First-principles data

## Pb2ZrTiO6 (P4mm)
r2SCAN+rVV10 results
bulk modulus: 123 GPa
lab value: PbZr0.5Ti0.5O3 (alloy): bulk modulus = 76 GPa (ceramic, sample possibly porous)

## Ti5Si3B (P63/mcm)
DFT (r2SCAN) results
bulk modulus: 160 GPa

## Cs2HfI6 (Fm-3m)
r2SCAN+rVV10 results
bulk modulus: 14 GPa

## Mg3PuN4 (P2/c)
DFT (r2SCAN) results
bulk modulus: 149 GPa

## Ge(TeO3)2 (P21/c)
DFT (r2SCAN) results
bulk modulus: 39 GPa

## Sr6Cd5 (Immm)
DFT (r2SCAN) results
bulk modulus: 23 GPa

## Ag6InSb (Pmm2)
DFT (PBEsol) results
bulk modulus: 102 GPa

## MgHf4N5 (I4/m)
DFT (PBEsol) results
bulk modulus: 259 GPa